Crystal, Space group, Functional, Remark, Energy of formation [eV per atom]
Ru5GeSi4, No. 123, HSE, doubtful: it includes the strain energy of another functional's geometry, -0.8
MnHf6P2, No. 189, MS-B86bl, doubtful: it includes the strain energy of another functional's geometry, -0.7
Al4Ga3N3As4, No. 44, PET-MAD-S 1.6 (machine-learned potential), -, -0.5
PdPt2Ca4, No. 166, SevenNet-0 (machine-learned potential), -, -0.8
ZnCd2S3, No. 9, GGA-PBEsol, -, -0.7
In8Ga2As3PSb6, No. 6, GGA-PBEsol, -, -0.1
AlNi3Nb2, No. 194, GGA-PBEsol, -, -0.4
Ca6Sc2N2BiSb3, No. 5, GGA-PBEsol, -, -1.2